DFT results

## Ba3GeO (space group I4/mcm), (001) surface, ending in half a plane of Ba2O over BaGe
r2SCAN+rVV10 results
surface energy σ: 0.77 J/m²